First-principles data

1. BaTiRhP2 (I-4m2): PET-MAD-S 1.6 (machine-learned potential) elastic constant C44 32.10 GPa, Poisson's ratio (Hill average) 0.297, longitudinal speed of sound in a polycrystal 4.680 km/s, transverse speed of sound in a polycrystal 2.516 km/s, elastic Debye temperature 303.0 K
2. IrCu3Al6 (#156): PET-OMAD-S (machine-learned potential) elastic constant C44 58.92 GPa, Poisson's ratio (Hill average) 0.266, longitudinal speed of sound in a polycrystal 5.768 km/s, transverse speed of sound in a polycrystal 3.256 km/s, elastic Debye temperature 438.8 K
3. Ba2Ca2SbBiS (I4mm): DFT (PBEsol) elastic constant C44 15.41 GPa, Poisson's ratio (Hill average) 0.233, longitudinal speed of sound in a polycrystal 3.737 km/s, transverse speed of sound in a polycrystal 2.205 km/s, elastic Debye temperature 223.1 K
4. IrPtGe4 (#141): PET-OMAD-S (machine-learned potential) elastic constant C44 18.28 GPa, Poisson's ratio (Hill average) 0.430, longitudinal speed of sound in a polycrystal 3.785 km/s, transverse speed of sound in a polycrystal 1.325 km/s, elastic Debye temperature 172.9 K